[DD-r2SCAN] beta-silicon nitride, Nb-for-Si substitution (Nb_Si), total magnetic moment 2 μB for q = -1 and 1 μB for q = -2 (remark: such values missed their lab check): relaxation energy (charge -1, from the geometry of charge -2) = 1.26 eV, Huang Rhys factor (charge -1, from the geometry of charge -2) = 25, effective phonon energy (charge -1, along the -1/-2 configuration coordinate) = 45 meV, relaxation energy (charge -2, from the geometry of charge -1) = 0.93 eV, Huang Rhys factor (charge -2, from the geometry of charge -1) = 21, effective phonon energy (charge -2, along the -1/-2 configuration coordinate) = 38 meV